Q: What does r2SCAN+rVV10 give for CsEuBr3 [Pnma]?
A: The square root of the a-axis mean-square displacement of Cs at 298 K is 0.222 Å, the root-mean-square displacement of cesium atoms along b at 298 K is 0.196 Å, the √⟨u_c²⟩ of Cs at 298 K is 0.244 Å, the square root of the a-axis mean-square displacement of Eu at 298 K is 0.137 Å, the root-mean-square displacement of europium atoms along b at 298 K is 0.140 Å and the √⟨u_c²⟩ of Eu at 298 K is 0.149 Å.